PBE0-D3(BJ)//ωB97X-D3(BJ) gives the gas-phase dissociative ionization e⁻ + GeMe3(NiPr2) → GeMe2(NiPr2)⁺ + CH3 + 2 e⁻ (remark: not checked against measurements) a thermochemical threshold energy at 0 K of 8.63 eV.
r2SCAN-D4//ωB97X-D3(BJ) gives the gas-phase dissociative electron attachment e⁻ + AlMe2(iPr-amd) → AlMe2 + iPr-amd⁻ (iPr-amd: N,N'-diisopropylacetamidinato) (remark: not checked against measurements) a thermochemical threshold energy at 0 K of 3.20 eV.
r2SCAN-D4//ωB97X-D3(BJ) gives gas-phase electron-impact dissociative ionization of MoCl5·THF to neutral MoCl4·THF + Cl⁺, with 2 electrons outgoing (thf: tetrahydrofuran) (remark: not checked against measurements) a thermochemical threshold energy at 0 K of 15.13 eV.
CCSD(T)//ωB97X-D3(BJ) gives the gas-phase ion-pair formation e⁻ + TaCl5(AsH3) → TaCl5⁻ + AsH3⁺ + e⁻ (remark: not checked against measurements) a thermochemical threshold energy at 0 K of 7.58 eV.
CCSD(T)//ωB97X-D3(BJ) predicts that the tert-butyl-cation channel of electron-impact ionization of gaseous Si(tBu)Cl3, e⁻ + Si(tBu)Cl3 → SiCl3 + (CH3)3C⁺ + 2 e⁻ (remark: not checked against measurements) has a thermochemical threshold energy at 0 K of 10.56 eV.
r2SCAN-D4//ωB97X-D3(BJ) gives the gas-phase dissociative ionization e⁻ + ZrH(vinyl)3 → Zr(vinyl)3 + H⁺ + 2 e⁻ (remark: not checked against measurements) a thermochemical threshold energy at 0 K of 16.49 eV.
CCSD(T)//ωB97X-D3(BJ) gives the gas-phase dissociative ionization e⁻ + GaBr3(NCMe) → GaBr3 + MeCN⁺ + 2 e⁻ (NCMe: acetonitrile) (remark: not checked against measurements) a thermochemical threshold energy at 0 K of 12.99 eV.
B2GP-PLYP-D3(BJ)//ωB97X-D3(BJ) gives the gas-phase dissociative ionization e⁻ + V(SiMe3)Cl3 → V(SiMe3)Cl2⁺ (rearranged) + Cl + 2 e⁻ (remark: not checked against measurements; spin-contaminated) a thermochemical threshold energy at 0 K of 9.84 eV.
CCSD(T)//ωB97X-D3(BJ) predicts that the electron-induced cleavage of a free TaF5(PH3) molecule into neutral TaF5, the PH3⁺ fragment ion and 2 outgoing electrons (remark: not checked against measurements) has a thermochemical threshold energy at 0 K of 10.40 eV.
CCSD(T)//ωB97X-D3(BJ) gives the gas-phase dissociative electron attachment e⁻ + CrO2Et2 → CrO2Et⁻ (rearranged) + C2H5 (remark: not checked against measurements; some of this molecule's thresholds have a large triples correction) a thermochemical threshold energy at 0 K of 0.00 eV.
CCSD(T)//ωB97X-D3(BJ) predicts that the gas-phase dissociative electron attachment e⁻ + SiCl2(OtBu) → SiCl(OtBu)⁻ + Cl (remark: not checked against measurements) has a thermochemical threshold energy at 0 K of 2.30 eV.
ωB97M-V//ωB97X-D3(BJ) predicts that the gas-phase dissociative ionization e⁻ + GaMe(NMe2)2 → GaMe(NMe2) + NMe2⁺ (rearranged) + 2 e⁻ (remark: not checked against measurements) has a thermochemical threshold energy at 0 K of 8.95 eV.
CCSD(T)//ωB97X-D3(BJ) predicts that the gas-phase dissociative ionization e⁻ + Si(OMe)2(OEt) → Si(OMe)2⁺ + OEt + 2 e⁻ (remark: not checked against measurements; a structure keeps a stray imaginary mode) has a thermochemical threshold energy at 0 K of 11.43 eV.
PBE0-D3(BJ)//ωB97X-D3(BJ) predicts that the gas-phase dissociative ionization e⁻ + Ga(OH)(Me-amd)2 → Ga(Me-amd)2⁺ + OH + 2 e⁻ (Me-amd: N,N'-dimethylacetamidinato) (remark: not checked against measurements) has a thermochemical threshold energy at 0 K of 8.60 eV.
PBE0-D3(BJ)//ωB97X-D3(BJ) gives the gas-phase dissociative ionization e⁻ + WCl5(OSiMe3) → WCl5⁺ + OSiMe3 + 2 e⁻ (remark: not checked against measurements) a thermochemical threshold energy at 0 K of 12.05 eV.
PBE0-D3(BJ)//ωB97X-D3(BJ) predicts that the gas-phase dissociative ionization e⁻ + HfF(NMe2) → HfF + NMe2⁺ (rearranged) + 2 e⁻ (remark: not checked against measurements) has a thermochemical threshold energy at 0 K of 9.71 eV.